DFT results

compound & space group & case & observed & functional & result \\
\hline
Lu3TlC2 & P63/mmc & - & - & r2SCAN & ρ 10.87 g/cc; energy relative to competing phases 59 meV/atom; E$_{coh}$ 5.55 eV/atom; N(E$_{F}$) 0.46 per eV per atom \\
cubic cesium hafnium bromide & - & - & - & r2SCAN & ρ 4.64 g/cc; energy relative to competing phases -102 meV/atom; E$_{coh}$ 3.67 eV/atom \\
orthorhombic dicobalt germanide & Pnma & - & Co2Ge (hexagonal, P63/mmc): density 8.91 g/cm³ & PBEsol & ρ 9.52 g/cc; energy relative to competing phases 1 meV/atom; N(E$_{F}$) 0.99 per eV per atom \\
Sc3Rh2In3 & Cmcm & - & - & r2SCAN & ρ 6.93 g/cc; energy relative to competing phases 144 meV/atom; E$_{coh}$ 4.40 eV/atom; N(E$_{F}$) 0.55 per eV per atom \\
triclinic Li2 O16 Si5 Zn5 & P1 & - & - & r2SCAN+U & ρ 3.62 g/cc; energy relative to competing phases 43 meV/atom \\
monoclinic Ga2 O7 Si2 & P2$_{1}$/c & - & - & r2SCAN+rVV10 & ρ 4.29 g/cc; energy relative to competing phases 28 meV/atom; E$_{coh}$ 5.85 eV/atom \\
tetragonal Al5 Fe2 Ti1 & I4/mmm & no spin & - & r2SCAN & ρ 4.45 g/cc; E$_{coh}$ 4.24 eV/atom; N(E$_{F}$) 0.689 per eV per atom \\
trigonal Mg1 Mn1 Te2 & P$\bar{3}$m1 & - & - & r2SCAN+rVV10 & ρ 5.49 g/cc; energy relative to competing phases 43 meV/atom; E$_{coh}$ 3.33 eV/atom \\
triclinic Al7 Ge8 Lu1 O28 & P1 & no spin & - & HSE06 & ρ 4.45 g/cc \\
cubic In1 Lu3 O1 & Pm$\bar{3}$m & - & - & r2SCAN & ρ 10.92 g/cc; energy relative to competing phases 92 meV/atom; E$_{coh}$ 5.09 eV/atom; N(E$_{F}$) 0.64 per eV per atom \\
rhombohedral Ge1 Sb2 Se4 & R$\bar{3}$m & - & - & r2SCAN+rVV10 & ρ 5.85 g/cc; energy relative to competing phases 30 meV/atom; E$_{coh}$ 3.17 eV/atom \\
cubic C1 Mg2 Sc6 & Fm$\bar{3}$m & - & - & PBEsol & ρ 2.87 g/cc; energy relative to competing phases -3 meV/atom; N(E$_{F}$) 1.34 per eV per atom \\
Nb2SnC MAX phase & P63/mmc & - & density 8.4 g/cm³ (theoretical density from lattice parameters) & r2SCAN & ρ 8.26 g/cc; E$_{coh}$ 6.42 eV/atom; N(E$_{F}$) 0.407 per eV per atom \\
Magnéli phase Ti$_{6}$O$_{11}$ & - & - & cohesive energy 6.5652 eV per atom (0 K) & r2SCAN & ρ 4.30 g/cc; energy relative to competing phases 0 meV/atom; E$_{coh}$ 6.78 eV/atom; N(E$_{F}$) 0.23 per eV per atom \\
rhombohedral Al1 Cd1 Sb1 Te1 & R3m & - & - & r2SCAN+rVV10 & ρ 5.11 g/cc; energy relative to competing phases 15 meV/atom; E$_{coh}$ 2.96 eV/atom \\
rhombohedral Bi1 In1 S2 & R$\bar{3}$m & - & - & r2SCAN+rVV10 & ρ 6.30 g/cc; energy relative to competing phases 166 meV/atom; E$_{coh}$ 3.25 eV/atom; N(E$_{F}$) 0.01 per eV per atom \\
TmFe4Si2 & Pnnm & - & - & r2SCAN & ρ 7.64 g/cc; energy relative to competing phases 12 meV/atom; N(E$_{F}$) 0.41 per eV per atom \\
tetragonal Ag2 Ba1 Rb1 Te4 & I4mm & - & - & r2SCAN & ρ 6.02 g/cc; energy relative to competing phases 0 meV/atom; E$_{coh}$ 3.07 eV/atom; N(E$_{F}$) 0.25 per eV per atom \\
orthorhombic Ca1 O4 Y2 & Cmcm & - & - & r2SCAN & ρ 4.74 g/cc; energy relative to competing phases 74 meV/atom; E$_{coh}$ 6.71 eV/atom \\
MgZnSeS & P3m1 & - & - & r2SCAN & ρ 3.66 g/cc; energy relative to competing phases 23 meV/atom; E$_{coh}$ 3.40 eV/atom \\
monoclinic Br6 Pb1 Pt1 & C2/c & - & - & r2SCAN+rVV10 & ρ 6.18 g/cc; energy relative to competing phases 7 meV/atom; E$_{coh}$ 2.89 eV/atom \\
Li2BaSiS4 & I-42m & - & - & r2SCAN & ρ 2.90 g/cc; energy relative to competing phases -9 meV/atom; E$_{coh}$ 4.31 eV/atom \\
tetragonal In2 Sn1 Te1 & P4/nmm & - & - & r2SCAN+rVV10 & ρ 6.67 g/cc; energy relative to competing phases 189 meV/atom; E$_{coh}$ 2.85 eV/atom; N(E$_{F}$) 0.39 per eV per atom \\
trigonal La3 S1 Te2 & P$\bar{3}$m1 & - & - & LDA & ρ 6.71 g/cc; energy relative to competing phases 20 meV/atom; N(E$_{F}$) 0.67 per eV per atom \\